Simulation summary

crystal & system & functional & remark & result \\
\hline
non-crystalline SiO$_{2}$ with Si-CH$_{3}$ groups at 4.1 per nm² & recoil ejection of Si(CH3) from the surface, 30.63 eV recoil of Si(CH$_{3}$) as a whole along the outward surface normal, 3 Si-O bonds to the surface, Si 2.25 Å below the highest atom, 1.45 nm² cell, 0 K, single trajectory, departing fragment = kicked atoms plus any ligands still attached, minus any atoms that broke away & r²SCAN molecular dynamics & a learned potential made the glass & rise of the departing fragment (at 42.14 fs) 3.51 Å \\
O/Ru(0001) at a coverage of 1.3 atoms/nm² & recoil ejection of RuO from the surface, outward-normal kick to the whole RuO group incl. shared ligands, 9 Ru-Ru and 2 O-Ru bonds to the surface, Ru 1.09 Å below the highest atom, 0.76 nm² cell, 0 K, single trajectory at 10.3 eV recoil, departing fragment = kicked atoms plus ligands still attached, minus any that broke away & r²SCAN molecular dynamics & - & rise of the departing fragment (at 14.13 fs) 0.56 Å; rise of the departing fragment (at 28.37 fs) 1.06 Å; rise of the departing fragment (at 44.06 fs) 1.52 Å; rise of the departing fragment (at 64.56 fs) 2.01 Å; rise of the departing fragment (at 88.56 fs) 2.52 Å; rise of the departing fragment (at 115.56 fs) 3.02 Å \\
F/Si(100) at a coverage of 16.9 nm⁻² (substrate initially bare with p(2×2) buckled dimers) & recoil ejection of F from the surface, kick along the outward normal to the F atom, which has 1 F-Si bond to the surface and is outermost, 1.18 nm² cell at 0 K, one trajectory after a recoil of 4.419 eV, the departing fragment being the kicked atoms with any ligands that hung on them, less any that have broken away & r²SCAN molecular dynamics & may be off, as the trajectory didn't conserve energy well & rise of the departing fragment (at 8.28 fs) 0.53 Å; rise of the departing fragment (at 18.48 fs) 1.04 Å; rise of the departing fragment (at 44.38 fs) 1.56 Å; rise of the departing fragment (at 58.98 fs) 2.04 Å; rise of the departing fragment (at 129.97 fs) 2.54 Å; rise of the departing fragment (at 168.86 fs) 3.01 Å \\
fluorinated monoclinic HfO2(-111), with 18.3 F per nm², then modified (O replaced by 2 F: 2.3 per nm²) & recoil ejection of HfF from the surface, outward-normal kick to HfF (4× Hf-F, 1× Hf-O surface bonds, Hf at −2.01 Å relative to the highest atom), 1.31 nm² cell area, 0 K, one trajectory, 11.92 eV recoil, fragment comprising the kicked atoms and ligands that remained bound to them, less any that dissociated & r²SCAN molecular dynamics & - & rise of the departing fragment (at 15.87 fs) 0.52 Å; rise of the departing fragment (at 35.54 fs) 1.06 Å; rise of the departing fragment (at 59.54 fs) 1.53 Å; rise of the departing fragment (at 92.54 fs) 2.00 Å; rise of the departing fragment (at 131.54 fs) 2.51 Å; rise of the departing fragment (at 170.54 fs) 3.01 Å \\
Si0.5Ge0.5(100)-(2×1), with one H on each dimer atom & recoil ejection of SiH from the surface, kick 50° from the outward normal at a random open azimuth to the group SiH as a whole, which has 3 Si-Ge bonds to the surface and whose Si lies 1.47 Å below the highest atom, 1.22 nm² cell at 0 K, one trajectory after a recoil of 8.626 eV, the departing fragment being the kicked atoms with any ligands that hung on them, less any that have broken away & r²SCAN molecular dynamics & - & rise of the departing fragment (at 144.02 fs) 3.51 Å \\